CsBeBr₃ (C2/m, No. 12); r2SCAN; electron effective mass: 0.35 mₑ
HfSnPtSe₆ (P312, No. 149); vdW-DF-cx; electron effective mass: 0.60 mₑ
Ba₂MgCdZn₂Se₆ (C2/m, No. 12); HSE06 (remark: doubtful); electron effective mass: 0.38 mₑ
Li₂Cd₂BrCl₅ (P1, No. 1); r2SCAN; electron effective mass: 0.43 mₑ
YInSe₃ (R3m, No. 160); rev-vdW-DF2; electron effective mass: 0.18 mₑ
CdAlInGeSbAs₃ (P1, No. 1); HSE06; electron effective mass: 0.05 mₑ
InGa4AsP4 (R3m); PBEsol; electron effective mass: 0.10 mₑ
Li3VS2Se2 (Cmm2); vdW-DF2; electron effective mass: 2.29 mₑ